DFT results

C1 Ge4 Sn1 (P3m1) was studied in PBE, where its mean density of states in a window of roughly ±0.2 eV centred on EF equals 0.177 states/eV per atom.

The (010) face of O4 Ta1 W1 (Cmmm) (thickness t = 14.2 Å) was studied in PBEsol (remark: doubtful), where its mean density of states in a window of roughly ±0.2 eV centred on EF equals 0.435 states/eV per atom.

tetragonal WSi₂ (I4/mmm) was studied in PBE (remark: doubtful), where its mean density of states in a window of roughly ±0.2 eV centred on EF equals 0.085 states/eV per atom.

The (100) face of Ag1 Au2 Cu1 Sn2 (Immm) (thickness t = 8.1 Å) was studied in PBE, where its mean density of states in a window of roughly ±0.2 eV centred on EF equals 0.317 states/eV per atom.